Calculated properties

crystal; space group; case; theory; remark; result
orthorhombic Hf3ZrO8 (hafnium zirconium oxide); Pmm2; -; GLLB-SC; doubtful; directionally averaged hole effective mass (harmonic mean) 1.188 m_e
trigonal Ta4MoS8 (tantalum molybdenum sulfide); P-3m1; +2.25% uniaxial strain along [0001]; PBE+D3(BJ); -; mean ε_trans -0.089 %